Calculated properties

trigonal Al3AsSb2 (P3m1, no. 156), under biaxial strain of -3% in the (11-20) plane | LDA (VWN) (remark: doubtful: the gap is so narrow that the bands may be crossed or inverted) | computed band gap: 0.14 eV
fluorite CaF2, under biaxial strain of +1% in the (111) plane | GW (G0W0@PBE) | computed band gap: 10.87 eV; vs experiment: unstrained CaF2 (Fm-3m): band gap 12.2 eV